{"formula": "pristine TiN(100)", "case": "MoCl5 adsorbed on a full inhibitor layer of diethyl sulfide (bound by Et2S → C2H5S* + C2H5*; 2.2 per nm²), less one molecule per cell,, 1.78 nm² supercell", "xc": "rev-vdW-DF2//r²SCAN+rVV10", "remark": "not checked against measurements; its electronic state is in doubt", "molecular E_ads, negative for exothermic adsorption [eV]": -4.74}
{"formula": "clean Cu(111) surface", "case": "RuO4 adsorbed on a full inhibitor layer of isopropanol (bound by iPrOH → C3H7O* + ½ H2; 3.4 per nm²), less one molecule per cell,, 1.48 nm² supercell", "xc": "optB88-vdW//r²SCAN+rVV10", "remark": "not checked against measurements; the inhibitors move aside, over an unknown barrier", "molecular E_ads, negative for exothermic adsorption [eV]": -2.86}
{"formula": "amorphous HfO2 with 6.7 OH per nm², carrying the product of Mo(cht)(CO)3 → Mo(cht)(CO)2* + CO", "case": "H2 adsorbed, 1.19 nm² cell", "xc": "ωB97M-V//r²SCAN+rVV10", "remark": "not checked against measurements; one patch of a glass that a learned potential made; the precursor's own reaction is doubtful; the reference surface relaxed to a lower form", "molecular E_ads, negative for exothermic adsorption [eV]": -0.12}
{"formula": "Ru(0001), with a quarter layer of O in hcp hollows (2×2)", "case": "tricarbonyl(trimethylenemethane)ruthenium adsorbed on a full inhibitor layer of (dimethylamino)trimethylsilane (bound by SiMe3(NMe2) → SiC3H9* + C2H6N*; 1.1 per nm²), 1.76 nm² cell", "xc": "r²SCAN+rVV10", "remark": "not checked against measurements; the inhibitors move aside, over an unknown barrier", "molecular E_ads, negative for exothermic adsorption [eV]": -2.21}
{"formula": "amorphous SiO2 with 4.1 OH per nm²", "case": "(tert-butylimido)tris(dimethylamido)tantalum adsorbed on a full inhibitor layer of (dimethylamino)trimethylsilane (bound by SiMe3(NMe2) + H* → SiC3H9* + C2H7N; 2.8 per nm²), 1.45 nm² cell", "xc": "HSE06-D3(BJ)//r²SCAN+rVV10", "remark": "not checked against measurements; one patch of a glass that a learned potential made; the slab has a lower form", "molecular E_ads, negative for exothermic adsorption [eV]": -0.76}
{"formula": "clean W(110) surface", "case": "WF6 adsorbed on a full inhibitor layer of aniline (bound by aniline → C6H6N* + ½ H2; 2.7 per nm²), less one molecule per cell,, 1.48 nm² supercell", "xc": "r²SCAN+rVV10", "remark": "not checked against measurements", "molecular E_ads, negative for exothermic adsorption [eV]": -3.43}
{"formula": "β-Si3N4(0001) surface terminated with 6.0 Si-H and 6.0 NH groups per nm²", "case": "bis(ethylcyclopentadienyl)ruthenium adsorbed, 1.50 nm² supercell", "xc": "optB88-vdW//r²SCAN+rVV10", "remark": "not checked against measurements", "molecular E_ads, negative for exothermic adsorption [eV]": -0.93}